[PBEsol on HSE06 geometries] ordered Hf0.5Zr0.5O2 (space group #7), point defect Sb_Hf, polar orthorhombic phase, Hf and Zr in alternate (001) planes, charge -2, spin 1/2, about C1 symmetry, nucleus: Zr with 7 O at 2.08 to 2.29 Å, 3.33 Å from the atom with the most spin (remark: hardly checked against measurements for such a metal; this charge is never the stable one; a lower, rearranged state exists; the orbital term is left out, and may be large; the isotropic part lacks core polarization): b(⁹¹Zr) (axial hf coupling, A∥ = a + 2b) = -8.61 MHz
[r2SCAN on HSE06 geometries] baddeleyite (zirconia), point defect Zr_i, charge +3, spin 1/2, about C1 symmetry, nucleus: Zr with 7 O at 2.01 to 2.36 Å and 1 Zr at 2.57 Å, 2.57 Å from the atom with the most spin (remark: hardly checked against measurements for such a metal; the orbital term is left out, and may be large; the isotropic part lacks core polarization; in a test radical the isotropic part was over 25% off the all-electron value): b(⁹¹Zr) (axial hf coupling, A∥ = a + 2b) = -15.7 MHz
[PBEsol on HSE06 geometries] ZrSiO4 (space group I41/amd), vacancy of Zr, charge +1, spin 1/2, about C1 symmetry, nucleus: Zr with 8 O at 2.00 to 2.38 Å, 2.38 Å from the atom with the most spin (remark: the state is in doubt; the isotropic part lacks core polarization): b(⁹¹Zr) (axial hf coupling, A∥ = a + 2b) = 0.35 MHz
[PBEsol on HSE06 geometries] silicon-I, point defect Zr_i, charge +2, spin 1, about C3v symmetry, nucleus: Zr with 10 Si at 2.52 to 2.85 Å, part of the defect and with the most spin (remark: hardly checked against measurements for such a metal; the orbital term is left out, and may be large; the isotropic part lacks core polarization): b(⁹¹Zr) (axial hf coupling, A∥ = a + 2b) = 1.85 MHz